Simulation summary

We ran DFT-r2SCAN on monoclinic Bi1 Sb2 Sc6 Se3 (C2/m) and found that its average bond length from Bi to its 6 closest atoms is 2.947 Å and its average bond length from Sb to its 6 closest atoms is 2.898 Å.
We ran DFT-r2SCAN on Sr2Pd4BiSb (C2/c) and found that its average bond length from Bi to its 6 closest atoms is 2.829 Å and its average bond length from Sb to its 6 closest atoms is 2.712 Å.
When monoclinic Bi1 Ge1 O5 Sb1 (Cm) is calculated with DFT-r2SCAN, the average bond length from Bi to its 6 closest atoms is 2.390 Å and the average bond length from Sb to its 6 closest atoms is 2.331 Å.